Simulation summary

| Formula | Symmetry | Method | Result |
|---|---|---|---|
| CaMgSe2 | Cmcm | r²SCAN + SOC | energy separation of the spin-split valence bands 0.00 meV; spin-splitting coefficient α_VB 0.00 eV Å; spin splitting of the conduction band 0.00 meV; k-linear conduction-band spin-splitting coefficient 0.00 eV Å |
| NiCu | Cmmm | r2SCAN | net magnetization 0.00 Bohr magnetons per atom |
| CoIn2Se4 | I-42m | r²SCAN+rVV10 | net magnetization 0.00 Bohr magnetons per atom |
| SnSbF5 | Pbcm | HSE06 | calculated direct band gap 5.27 eV; calculated band gap with SOC 5.23 eV; calculated direct band gap with SOC 5.23 eV |
| Ba5O4(OH)2 | P-3m1 | r²SCAN+rVV10 | electron effective mass m* 0.84 m_0 |
| HfZr4Ru | C2/m | r2SCAN | K_0 115 GPa |
| CaNiO3 | P63mc | r²SCAN+U | energy separation ΔE to the next valence band 0.38 eV |
| GaAsO4 | I-4 | r2SCAN | pressure coefficient of the band gap dE_g/dP 34.9 meV/GPa; calculated volumetric deformation potential of the energy gap -0.85 eV; calculated rate of change of the minimum vertical gap with the natural logarithm of volume -2.61 eV; B 24.3 GPa |